Simulation summary

- N on Ge's site with added H near the interface of GeO2 on Ge(001), 4.0 Å into the Ge from interface 1: HSE06 (remark: one site in one model; not checked against measurements) binding energy referenced to interstitial hydrogen 6.3 Å inside the germanium (positive when bound, Fermi level at the germanium valence band edge) 2.17 eV, binding energy relative to interstitial H at a depth of 6.3 Å in the Ge (positive if bound) with the Fermi level at Ge midgap 2.20 eV, binding energy E$_B$ in the n-type limit (E$_F$ at the Ge CBM, reference: H interstitial 6.3 Å into the Ge, positive means bound) 1.75 eV